MS1 run on Pd4YP2 (P42/mnm), neutral palladium on the phosphorus site, relative to the pure elements, supercell of 28 atoms (remark: doubtful: it includes the strain energy of another functional's geometry) finished: energy of formation = 1.44 eV
DFT-PBEsol run on PtRhY (Imma), neutral vacant yttrium site, relative to the pure elements, supercell of 36 atoms (remark: doubtful: it relaxed to a cell whose proportions differ from the given one's by over 8%) finished: energy of formation = 2.52 eV
DFT-HSE06 run on Ni4RhTa (F-43m), neutral rhodium on the nickel site, relative to the pure elements, supercell of 24 atoms (remark: doubtful: it includes the strain energy of another functional's geometry) finished: energy of formation = 0.06 eV
DFT-r2SCAN run on ScF3 (R-3c), neutral H interstitial, 32-atom cell, Sc-rich (remark: doubtful: it includes the strain energy of another functional's geometry) finished: energy of formation = 2.28 eV
DFT-r2SCAN run on Sr2SnSb2 (P4/mbm), neutral H interstitial, 30-atom cell, from the pure elements (remark: doubtful) finished: energy of formation = 0.13 eV
vdW-DF3-opt1 run on AuPd3Ca2Si4 (P-4m2), neutral vacant palladium site (site 3 of 3), relative to the pure elements, supercell of 40 atoms (remark: doubtful: it includes the strain energy of another functional's geometry) finished: energy of formation = 1.78 eV
DFT-HSE06 run on Ba2ZnAl7 (P-4m2), neutral Al vacancy (site 1 of 5), 40-atom cell, from the pure elements (remark: doubtful: it includes the strain energy of another functional's geometry) finished: energy of formation = 1.67 eV
DFT-HSE06 run on K2SiAs2 (Ibam), neutral hydrogen interstitial, relative to the pure elements, supercell of 30 atoms (remark: doubtful: it includes the strain energy of another functional's geometry) finished: energy of formation = 1.55 eV
DFT (LDA) run on Ga5Al3P8 (Cm), neutral P vacancy (site 5 of 8), 32-atom cell, from the pure elements (remark: doubtful: it includes the strain energy of another functional's geometry) finished: energy of formation = 3.29 eV
DFT-PBEsol run on YHSe2, neutral vacant selenium site (4-fold site) in a sheet, relative to the pure elements, supercell of 32 atoms finished: energy of formation = 4.30 eV
r2SCAN+rVV10 run on Mo2WNbSe8 (Cm), neutral tungsten on the molybdenum site (site 2 of 2), relative to the pure elements, supercell of 24 atoms finished: energy of formation = 0.43 eV
PET-MAD-S 1.6 (machine-learned potential) run on Zn3Pt12Nb (P4/mmm), neutral platinum on the zinc site (site 2 of 2), relative to the pure elements, supercell of 32 atoms finished: energy of formation = 1.50 eV
DFT-PBEsol run on SnTl2MgTe4 (I-42m), neutral tin self-interstitial, relative to the pure elements, supercell of 32 atoms (remark: doubtful) finished: energy of formation = 1.64 eV
optB88-vdW run on BiAu5Mg (P4/mmm), neutral vacant gold site (10-fold site), relative to the pure elements, supercell of 28 atoms (remark: doubtful: it includes the strain energy of another functional's geometry) finished: energy of formation = 0.55 eV
DFT-PBEsol run on ThBaK2S4 (P2/m), neutral barium self-interstitial, relative to the pure elements, supercell of 32 atoms (remark: doubtful) finished: energy of formation = 0.68 eV
rVV10 run on Ga2In2Se3Te (P3m1), neutral gallium on the indium site (site 1 of 4), relative to the pure elements, supercell of 48 atoms finished: energy of formation = -0.15 eV